Calculated properties

According to scalar-relativistic CCSD(T), the copper–zirconium neutral-atom pair in isolation (spin-polarized (unrestricted), lowest state found) (remark: unlike r2SCAN's) has a net number of unpaired electrons at 0.6 Å of 3.

According to DFT-HSE06, aluminum–gadolinium co-doped tetragonal ZrO₂ (P42/nmc), on 3.12% and 3.12% of cation sites respectively, with 1.56% of O sites vacant as compensation (cell and ions relaxed to zero stress, single Zr₃₀AlGdO₆₃ SQS cell) (remark: not checked against measurements; 4f levels left out) has a computed VBM–CBM gap (counting any defect levels) of 5.58 eV.

According to LAK + Boltzmann transport with a constant relaxation time, Rb₃Cu₈S₆ (rubidium copper sulfide) (space group C2/m) (crystal structure from r²SCAN, cell edges b, c, a in order of increasing length) (remark: the same calculation in r2SCAN missed its lab check on Hall coefficients for a constant mean free path; so anisotropic that a polycrystal's value can lie far from the mean) has a directional mean of the ordinary Hall coefficient for ωcτ ≪ 1 at 295 K (RH < 0 for electrons) of -7.83 ×10⁻¹⁰ m³/C.

According to HSE06 on r²SCAN geometries, an O atom (bonded to 3 In and 1 Ga; 3.34 Å from the defect) at an O vacancy (charge +2; the missing O was bonded to 3 In and 1 Ga; nearest metals Ga at 2.1 Å, In at 2.3 Å, In at 2.6 Å, In at 2.6 Å and Ga at 3.3 Å) in low-density a-InGaZnO₄ model with ρ = 5.53 g·cm⁻³ (remark: such values missed their lab check; a learned potential made the glass; includes a lasting rearrangement of the glass) has a ¹⁷O C_Q of -2.26 MHz.

According to RPBE//rev-vdW-DF2, the reaction Ir(acac)3(g) + 45/4 O2(g) → Ir(s) + 9 CO2(g) + 6 CO(g) + 6 H2(g) + 9/2 H2O(g) (acac: acetylacetonate) (remark: this method missed its lab check, putting depositions too far uphill) has a reaction energy without zero-point or thermal corrections of -38.85 eV, a reaction Gibbs energy at 200 °C with all gaseous species at partial pressures of 1 bar of -49.03 eV, a reaction Gibbs energy at 300 °C with all gaseous species at partial pressures of 1 bar of -50.85 eV and a reaction Gibbs energy at 400 °C with all gaseous species at partial pressures of 1 bar of -52.69 eV.

At the binary-encounter-Bethe (BEB) theory on Hartree-Fock orbitals with an ωB97M-V threshold level, gaseous Pt(C2H4)(CO)3 (name: tricarbonyl(ethylene)platinum) (remark: not checked against measurements; Hartree-Fock's electronic state may differ from DFT's) shows a total electron-impact ionization cross section at 70 eV of 18.0 Å², a total electron-impact ionization cross section at 100 eV of 18.1 Å², a total electron-impact ionization cross section at 200 eV of 15.2 Å², a total electron-impact ionization cross section at 500 eV of 9.30 Å² and a total electron-impact ionization cross section at 1000 eV of 5.74 Å².

According to ωB97X-D3(BJ), the homogeneous gas-phase silylation step Zn(CH₃)₂ + SiH₄ → Zn(SiH₃)(CH₃) + CH₄ has a length of the new zinc–silicon bond in the first reaction product of 2.36 Å, a Mayer bond order (MBO) of the newly formed Zn–Si bond in the first product of 0.93, a partial atomic charge (Hirshfeld) on Zn in product 1 of 0.41 e, a r_H–C (new bond in product 2) of 1.10 Å and a H-C Mayer BO (bond formed, product 2) of 1.00.

According to DFT-r2SCAN, a Hᵢ center in Pd (space group Fm-3m) (another low-energy configuration, H with 6 neighboring Pd, 1.96 Å from the closest Pd site of the perfect crystal) (remark: run without spin, though r2SCAN would give the crystal moments) has a H vibrational energy ħω (lowest of three modes, frozen host lattice) of 34 meV, an energy quantum of the second-highest of the three localised hydrogen vibrations with the host held fixed of 34 meV and a highest vibrational mode energy ħω of H (host atoms fixed) of 34 meV.

According to rev-vdW-DF2//r²SCAN+rVV10, the reaction H* + H* → H2(g) (recombinative desorption) at neighbouring atoms of two dimers in one row (Si-H and Si-H) on Si(001)-(2×1), otherwise clean, 1 subsurface Sb atom under the site (periodic surface cell, 2.36 nm²) (remark: r2SCAN+rVV10 missed its lab check on barriers) has a barrier height of 1.89 eV and a reverse reaction barrier relative to the adsorbed product state of 0.23 eV.

At the r²SCAN ΔSCF level, the Cuᵢ–Zn_Si center in Si (charge -1, atom: Si with 3 Si at 2.34 to 2.36 Å, 1 Zn at 2.43 Å and 1 Cu at 2.57 Å, 2.4 Å from the defect) (remark: such values missed their lab check; one k-point can split like atoms by about 0.3 eV; the frozen core may make Si's shifts 10 to 20% too large) shows a Si 2p core-level shift (CLS) referenced to the ideal bulk crystal of -0.75 eV, a Si 2p initial-state CLS vs. defect-free bulk of -0.68 eV and a final-state term of the Si 2p CLS (referenced to the defect-free bulk) of -0.07 eV.

According to LAK on r²SCAN geometries, Si (Fd-3m) with Al on 1.56% of the Si sites (7.7×10²⁰ cm⁻³) (periodic array of neutral dopants, at the undoped r2SCAN lattice, no spin-orbit coupling) (remark: the same calculation in HSE06 missed its lab check) has a computed bandgap shift of the undoped host with the same number of holes and a uniform compensating background of 0.016 eV, an optical mass m_opt with the acceptors replaced by host atoms and jellium at the same hole count of 0.382 m_e and an unscreened intraband plasma energy ħω_p of the undoped host cell charged with an equal number of holes in jellium of 1.67 eV.

At the r²SCAN + a Boltzmann-Landauer line model level, a polycrystalline fcc Ag interconnect line with 0.5 nm of nonconducting liner (trench AR 2, 295 K, non-specular walls, grains one line-width long) (remark: not checked against measurements; some of the line model's inputs missed their lab checks; the comparison may favor copper; the grain boundaries' resistance may not be converged; the grain boundaries' resistance may depend on the cell) shows a R/R_Cu for a Cu reference with 2 nm liner at 10 nm trench width of 0.546, a R/R_Cu for a Cu reference with 2 nm liner at 20 nm trench width of 0.843 and a R/R_Cu for a Cu reference with 2 nm liner at 50 nm trench width of 1.01.

At the rev-vdW-DF2 level, the surface reaction Al(CH₃)₂F_ads → Al(CH₃)F_ads + CH₃_ads at the Al/Ni-terminated (110) surface of NiAl shows a breaking Al-C bond distance at the TS of 2.82 Å, a TS imaginary mode frequency with a frozen slab (absolute value) of 83 cm^-1, a net charge on the adsorbate at the saddle point (Bader partitioning) of -0.28 e and a zero-point energy correction to the forward activation energy of -0.01 eV.

According to rev-vdW-DF2, the reaction H2* → 2 H* on Si-terminated Mo3Si(110) (remark: not checked against measurements) has an energy of reaction with all species adsorbed separately of 0.20 eV.

According to PBEsol on rescaled r²SCAN geometries, the bound N–vacancy pair, with the vacancy on the Si site, in NiSi (nickel silicide) (space group Pnma) (N with 2 Si and 2 Ni neighbors, one Ni leaving its site to form the antisite Ni_Si) (remark: not checked against measurements) has an interstitial N–vacancy binding energy without zero-point correction (positive = attractive) of 0.80 eV and an energy released when the vacancy captures an interstitial N atom (positive if exothermic, with r²SCAN zero-point correction) of 0.79 eV.

According to RPBE + a Boltzmann size-effect model, beta-brass (CuZn) (space group Pm-3m) (averaged over orientations, single crystal with fully diffuse surfaces) (remark: not checked against measurements; its bulk resistivity comes from a calculation that missed its lab check) has a thin-film resistivity at 295 K and 5 nm thickness of 11.8 μΩ·cm, a thin-film resistivity at 295 K and 10 nm thickness of 8.53 μΩ·cm, a thin-film resistivity at 295 K and 20 nm thickness of 6.73 μΩ·cm and a thin-film resistivity at 295 K and 50 nm thickness of 5.62 μΩ·cm.

At the PBE0-D3(BJ)//ωB97X-D3(BJ) level, the gas-phase dissociative ionization e⁻ + MeNO2 → NO2⁺ + CH3 + 2 e⁻ (parent molecule: nitromethane) shows a thermochemical threshold Eth(0 K) of 12.15 eV.

According to ωB97X-D3(BJ), gaseous TeOF2⁻ (doublet, anion of: difluorooxotellurium) has a q_Hirshfeld(Te) of 0.30 e, a q_Hirshfeld(O) of -0.47 e, a q_Hirshfeld per F atom of -0.41 e, a Hirshfeld ρs(Te) of 0.62, a Hirshfeld ρs(O) of 0.31 and a Hirshfeld spin density on each fluorine atom of 0.03.

At the scalar-relativistic r²SCAN level, the palladium–rhenium neutral-atom pair in isolation (in the lowest electronic state located) shows an E(HOMO) at a distance of 0.4 Å of -4.37 eV, an E(HOMO) at a distance of 0.45 Å of -4.00 eV, an E(HOMO) at a distance of 0.5 Å of -3.69 eV, an E(HOMO) at a distance of 0.6 Å of -4.68 eV, an E(HOMO) at a distance of 0.7 Å of -4.09 eV and an E(HOMO) at a distance of 0.8 Å of -4.01 eV.

At the TASK on r²SCAN geometries level, InGaZnO4 (R3m) with Al on 11.1% of the In sites (1.4×10²¹ cm⁻³) (crystal with Ga and Zn in separate layers, periodic array of neutral dopants, at the undoped r2SCAN lattice, no spin-orbit coupling) (remark: the same calculation in HSE06 missed its lab check) shows a computed doping-induced band gap change between the host-like band edges of 0.014 eV.

According to ωB97M-V//r²SCAN+rVV10, the ligand transfer F* + SiCl4 → Cl* + SiFCl3, which hands Cl to a top Hf atom (originally bonded to 6 F) on HfF₄ surface with (100) orientation (1.52 nm^2 surface supercell) (remark: r2SCAN+rVV10 missed its lab check on barriers) has a ΔE‡ relative to the adsorbed state of 0.86 eV, a transition-state energy relative to the separated reactants of 0.24 eV, an activation energy of the reverse reaction, measured from the adsorbed products of 0.98 eV and an effective activation energy Ea,eff (largest uphill climb from any state to a later one, desorption included) of 0.86 eV.

At the rev-vdW-DF2 level, atomic B on Mo(111) shows an adsorbate net charge from Bader charge analysis of -0.78 e, a work function change upon adsorption at one adsorbate per 1.2 nm² of 0.09 eV and a harmonic ν_max of the adsorbate of 542 cm^-1.

According to B2GP-PLYP-D3(BJ)//ωB97X-D3(BJ), the gas-phase dissociation SiMe2(nBu) → SiMe(nBu) + CH3 (remark: not checked against measurements) has a ΔE_diss(0 K) of 2.72 eV.

At the PBE0-D3(BJ)//ωB97X-D3(BJ) level, the gas-phase ion-pair formation e⁻ + In(CH2SiMe3)Cl2 → InCl2⁻ + CH2SiMe3⁺ (rearranged) + e⁻ (remark: not checked against measurements) shows a thermochemical threshold Eth(0 K) of 5.84 eV.